At the r2SCAN0 level, Zn₈InTi₇F₄₈ in R3̄, no. 148 (remark: the magnetic order is undecided) shows a magnetic moment of 0.02 μB per atom.

At the r2SCAN+rVV10 level, LiGa(CO₃)₂ in R3̄, no. 148 shows a magnetic moment of 0.00 μB per atom.

According to DFT (r2SCAN), CrCu₄₇Sn₁₆ in Cm, no. 8 has a magnetic moment of 0.06 μB per atom.

At the hybrid DFT (HSE06) level, beta-CaB₄O₇ shows a magnetic moment of 0.00 μB per atom.

At the DFT (r2SCAN) level, Zr2Cu2In in P42/mnm (remark: the magnetic order is undecided) shows a magnetic moment of 0.16 μB per atom.

At the DFT (r2SCAN) level, Ba₃Ti₃O₆(BO₃)₂ in P6̄2m, no. 189 shows a magnetic moment of 0.00 μB per atom.

At the r2SCAN+rVV10 level, BaSr₂Y₂Cu₂PtO₁₀ in Cm, no. 8 shows a magnetic moment of 0.00 μB per atom.

According to DFT (r2SCAN), Ho₃GaS₆ in Cmc2₁, no. 36 (remark: 4f moments left out) has a magnetic moment of 0.00 μB per atom.

According to r2SCAN+U, Sr₁₆Co₇GeTe₈O₄₈ in P1̄, no. 2 (remark: the magnetic order is undecided) has a magnetic moment of 0.04 μB per atom.

At the r2SCAN+rVV10 level, Er₄SiSe₃ in I4/mmm, no. 139 (remark: 4f moments left out) shows a magnetic moment of 0.00 μB per atom.

According to r2SCAN+rVV10, Cs2RbAs2Cl9 in P-3m1 has a magnetic moment of 0.00 μB per atom.

At the DFT (r2SCAN) level, ScNiCu in Imma, no. 74 shows a magnetic moment of 0.00 μB per atom.